Calculations on the band of the Si-O stretch of O bonded to Hf and Si (the lower in wavenumber of 2 such; one mode per cell) at the reacting site after the step O-H* + O-Hf(C5H5)(NMe2)2* → (O)2Hf(C5H5)(NMe2)* + HNMe2 (earlier: HfCp(NMe2)3 binds at O-H and loses NMe2 as HNMe2) on a-SiO₂ (4.1 OH/nm²) (computational cell 1.5 nm² in area) with PBEsol (remark: such values missed their lab check in r2SCAN+rVV10; one small patch, and a learned potential made the glass; the product may have lower forms) yield a harmonic wavenumber of 899 cm-1. With r²SCAN+rVV10, we obtain for the etch step (*Si)SiH(OH)2 → *SiH + Si(OH)2(g) (Si(OH)2 leaving) on Si(111), with one H on each top Si atom (1.15 nm² cell) a length of the new Si-H bond in the product of 1.50 Å.